DFT results

Formula	Space group	Theory	Result
Cu₂CdSnSe₃S	Cm	r2SCAN	root-mean-square displacement of copper atoms along a at 298 K 0.141 angstrom; rms displacement of Cu along the b axis at 298 K 0.136 angstrom; 298 K rms displacement ⟨u_c²⟩^(1/2) of copper atoms 0.143 angstrom; root-mean-square displacement of cadmium atoms along a at 298 K 0.127 angstrom; rms displacement of Cd along the b axis at 298 K 0.129 angstrom; 298 K rms displacement ⟨u_c²⟩^(1/2) of cadmium atoms 0.132 angstrom
SrAg₂TiS₄	I222	r2SCAN	root-mean-square displacement of silver atoms along a at 298 K 0.159 angstrom; rms displacement of Ag along the b axis at 298 K 0.161 angstrom; 298 K rms displacement ⟨u_c²⟩^(1/2) of silver atoms 0.204 angstrom; root-mean-square displacement of strontium atoms along a at 298 K 0.155 angstrom; rms displacement of Sr along the b axis at 298 K 0.144 angstrom; 298 K rms displacement ⟨u_c²⟩^(1/2) of strontium atoms 0.117 angstrom
MnAsO₄·H₂O	C2/c	r2SCAN+U	root-mean-square displacement of manganese atoms along a at 298 K 0.077 angstrom; rms displacement of Mn along the b axis at 298 K 0.076 angstrom; 298 K rms displacement ⟨u_c²⟩^(1/2) of manganese atoms 0.075 angstrom; root-mean-square displacement of hydrogen atoms along a at 298 K 0.150 angstrom; rms displacement of H along the b axis at 298 K 0.154 angstrom; 298 K rms displacement ⟨u_c²⟩^(1/2) of hydrogen atoms 0.154 angstrom
CaNb₃O₈	Cm	r2SCAN	root-mean-square displacement of oxygen atoms along a at 298 K 0.100 angstrom; rms displacement of O along the b axis at 298 K 0.108 angstrom; 298 K rms displacement ⟨u_c²⟩^(1/2) of oxygen atoms 0.096 angstrom
Cu₂HgGeTe₃S	Cm	r2SCAN+rVV10	root-mean-square displacement of copper atoms along a at 298 K 0.133 angstrom; rms displacement of Cu along the b axis at 298 K 0.132 angstrom; 298 K rms displacement ⟨u_c²⟩^(1/2) of copper atoms 0.137 angstrom; root-mean-square displacement of mercury atoms along a at 298 K 0.167 angstrom; rms displacement of Hg along the b axis at 298 K 0.141 angstrom; 298 K rms displacement ⟨u_c²⟩^(1/2) of mercury atoms 0.148 angstrom
Cu₂MgSiSe₂S₂	C2	r2SCAN	root-mean-square displacement of copper atoms along a at 298 K 0.126 angstrom; rms displacement of Cu along the b axis at 298 K 0.127 angstrom; 298 K rms displacement ⟨u_c²⟩^(1/2) of copper atoms 0.127 angstrom; root-mean-square displacement of magnesium atoms along a at 298 K 0.130 angstrom; rms displacement of Mg along the b axis at 298 K 0.110 angstrom; 298 K rms displacement ⟨u_c²⟩^(1/2) of magnesium atoms 0.110 angstrom
CoCrS2	P-4m2	r2SCAN+rVV10	298 K rms displacement ⟨u_c²⟩^(1/2) of cobalt atoms 0.124 angstrom; u_rms,⊥c(Co, 298 K) 0.078 angstrom; 298 K rms displacement ⟨u_c²⟩^(1/2) of chromium atoms 0.125 angstrom; u_rms,⊥c(Cr, 298 K) 0.074 angstrom; 298 K rms displacement ⟨u_c²⟩^(1/2) of sulfur atoms 0.107 angstrom; u_rms,⊥c(S, 298 K) 0.093 angstrom
AuGeSiP₃	Cm	r2SCAN	root-mean-square displacement of gold atoms along a at 298 K 0.106 angstrom; rms displacement of Au along the b axis at 298 K 0.133 angstrom; 298 K rms displacement ⟨u_c²⟩^(1/2) of gold atoms 0.107 angstrom; root-mean-square displacement of germanium atoms along a at 298 K 0.082 angstrom; rms displacement of Ge along the b axis at 298 K 0.086 angstrom; 298 K rms displacement ⟨u_c²⟩^(1/2) of germanium atoms 0.084 angstrom
GaAlSe3	Cc	r2SCAN+rVV10	root-mean-square displacement of selenium atoms along a at 298 K 0.103 angstrom; rms displacement of Se along the b axis at 298 K 0.104 angstrom; 298 K rms displacement ⟨u_c²⟩^(1/2) of selenium atoms 0.108 angstrom
Ga2TeS2	Cc	r2SCAN+rVV10	root-mean-square displacement of gallium atoms along a at 298 K 0.107 angstrom; rms displacement of Ga along the b axis at 298 K 0.111 angstrom; 298 K rms displacement ⟨u_c²⟩^(1/2) of gallium atoms 0.104 angstrom; root-mean-square displacement of tellurium atoms along a at 298 K 0.109 angstrom; rms displacement of Te along the b axis at 298 K 0.105 angstrom; 298 K rms displacement ⟨u_c²⟩^(1/2) of tellurium atoms 0.096 angstrom
NbOF₃	Aem2	r2SCAN+rVV10	root-mean-square displacement of niobium atoms along a at 298 K 0.067 angstrom; rms displacement of Nb along the b axis at 298 K 0.095 angstrom; 298 K rms displacement ⟨u_c²⟩^(1/2) of niobium atoms 0.066 angstrom; root-mean-square displacement of oxygen atoms along a at 298 K 0.094 angstrom; rms displacement of O along the b axis at 298 K 0.130 angstrom; 298 K rms displacement ⟨u_c²⟩^(1/2) of oxygen atoms 0.086 angstrom
AlPSe3S	P1	r2SCAN+rVV10	root-mean-square displacement of selenium atoms along a at 298 K 0.104 angstrom; rms displacement of Se along the b axis at 298 K 0.117 angstrom; 298 K rms displacement ⟨u_c²⟩^(1/2) of selenium atoms 0.123 angstrom; root-mean-square displacement of sulfur atoms along a at 298 K 0.120 angstrom; rms displacement of S along the b axis at 298 K 0.101 angstrom; 298 K rms displacement ⟨u_c²⟩^(1/2) of sulfur atoms 0.098 angstrom
Cu(BF₄)₂	C2/m	r2SCAN+rVV10	root-mean-square displacement of copper atoms along a at 298 K 0.137 angstrom; rms displacement of Cu along the b axis at 298 K 0.191 angstrom; 298 K rms displacement ⟨u_c²⟩^(1/2) of copper atoms 0.112 angstrom; root-mean-square displacement of boron atoms along a at 298 K 0.128 angstrom; rms displacement of B along the b axis at 298 K 0.160 angstrom; 298 K rms displacement ⟨u_c²⟩^(1/2) of boron atoms 0.120 angstrom
FeAs3O9	Cc	r2SCAN+U	root-mean-square displacement of iron atoms along a at 298 K 0.080 angstrom; rms displacement of Fe along the b axis at 298 K 0.085 angstrom; 298 K rms displacement ⟨u_c²⟩^(1/2) of iron atoms 0.081 angstrom; root-mean-square displacement of arsenic atoms along a at 298 K 0.078 angstrom; rms displacement of As along the b axis at 298 K 0.079 angstrom; 298 K rms displacement ⟨u_c²⟩^(1/2) of arsenic atoms 0.080 angstrom
MgSnAsP	Cc	r2SCAN+rVV10	root-mean-square displacement of arsenic atoms along a at 298 K 0.102 angstrom; rms displacement of As along the b axis at 298 K 0.102 angstrom; 298 K rms displacement ⟨u_c²⟩^(1/2) of arsenic atoms 0.107 angstrom; root-mean-square displacement of phosphorus atoms along a at 298 K 0.101 angstrom; rms displacement of P along the b axis at 298 K 0.102 angstrom; 298 K rms displacement ⟨u_c²⟩^(1/2) of phosphorus atoms 0.099 angstrom
Ag2Al2TeS3	C2	r2SCAN	root-mean-square displacement of silver atoms along a at 298 K 0.174 angstrom; rms displacement of Ag along the b axis at 298 K 0.183 angstrom; 298 K rms displacement ⟨u_c²⟩^(1/2) of silver atoms 0.156 angstrom; root-mean-square displacement of aluminum atoms along a at 298 K 0.103 angstrom; rms displacement of Al along the b axis at 298 K 0.105 angstrom; 298 K rms displacement ⟨u_c²⟩^(1/2) of aluminum atoms 0.107 angstrom
In2CrVO6	R3	r2SCAN+U	298 K rms displacement ⟨u_c²⟩^(1/2) of oxygen atoms 0.078 angstrom; u_rms,⊥c(O, 298 K) 0.071 angstrom
KNiIO₆	P312	r2SCAN	298 K rms displacement ⟨u_c²⟩^(1/2) of oxygen atoms 0.100 angstrom; u_rms,⊥c(O, 298 K) 0.085 angstrom
ordered BaTe₀.₅Se₂.₅	Cm	r2SCAN+rVV10	root-mean-square displacement of selenium atoms along a at 298 K 0.130 angstrom; rms displacement of Se along the b axis at 298 K 0.111 angstrom; 298 K rms displacement ⟨u_c²⟩^(1/2) of selenium atoms 0.115 angstrom
Cu₂CdSiSeS₃	Cm	r2SCAN	root-mean-square displacement of sulfur atoms along a at 298 K 0.096 angstrom; rms displacement of S along the b axis at 298 K 0.096 angstrom; 298 K rms displacement ⟨u_c²⟩^(1/2) of sulfur atoms 0.093 angstrom
ZnInGaTe₂Se₂	P1	r2SCAN+rVV10	root-mean-square displacement of selenium atoms along a at 298 K 0.111 angstrom; rms displacement of Se along the b axis at 298 K 0.115 angstrom; 298 K rms displacement ⟨u_c²⟩^(1/2) of selenium atoms 0.107 angstrom
SeO₂	P2₁2₁2₁	r2SCAN+rVV10	root-mean-square displacement of selenium atoms along a at 298 K 0.109 angstrom; rms displacement of Se along the b axis at 298 K 0.104 angstrom; 298 K rms displacement ⟨u_c²⟩^(1/2) of selenium atoms 0.095 angstrom; root-mean-square displacement of oxygen atoms along a at 298 K 0.133 angstrom; rms displacement of O along the b axis at 298 K 0.131 angstrom; 298 K rms displacement ⟨u_c²⟩^(1/2) of oxygen atoms 0.127 angstrom
Ca8Bi3Sb3	C2	r2SCAN+rVV10	root-mean-square displacement of calcium atoms along a at 298 K 0.119 angstrom; rms displacement of Ca along the b axis at 298 K 0.118 angstrom; 298 K rms displacement ⟨u_c²⟩^(1/2) of calcium atoms 0.117 angstrom; root-mean-square displacement of bismuth atoms along a at 298 K 0.118 angstrom; rms displacement of Bi along the b axis at 298 K 0.115 angstrom; 298 K rms displacement ⟨u_c²⟩^(1/2) of bismuth atoms 0.116 angstrom
C₄H₄O₄N₂	P2₁/c	r2SCAN+rVV10	root-mean-square displacement of carbon atoms along a at 298 K 0.173 angstrom; rms displacement of C along the b axis at 298 K 0.149 angstrom; 298 K rms displacement ⟨u_c²⟩^(1/2) of carbon atoms 0.148 angstrom; root-mean-square displacement of hydrogen atoms along a at 298 K 0.254 angstrom; rms displacement of H along the b axis at 298 K 0.179 angstrom; 298 K rms displacement ⟨u_c²⟩^(1/2) of hydrogen atoms 0.223 angstrom